monoclinic Al7N8Sc (#8), iridium at the scandium position, chemically ordered alloy by r2SCAN → Bader charge of the Ir atom (defect charge -3) -0.65 e, Bader charge of the Ir atom (defect charge -4) -1.21 e
ceria (CeO2) (Fm-3m), Ir on Ce's site by r2SCAN (remark: this charge state isn't settled) → Bader charge of the Ir atom (defect charge +7) 2.36 e, Bader charge of the Ir atom (defect charge +6) 2.30 e, Bader charge of the Ir atom (defect charge +4) 2.22 e, Bader charge of the Ir atom (defect charge +3) 2.42 e, Bader charge of the Ir atom (defect charge +2) 2.21 e, Bader charge of the Ir atom (defect charge +1) 1.98 e